Calculated properties

At the optB88-vdW level, tetragonal TaPt$_{3}$ (P4/mmm) (remark: without LO-TO splitting) shows a maximum zone-center phonon frequency (no LO-TO splitting) of 186 cm⁻¹.
According to DD-r²SCANH, wakefieldite (yttrium orthovanadate) has a calculated bandgap energy of 5.3 eV. Measurements on it find a band gap of 3.7 eV (host lattice of activated phosphor).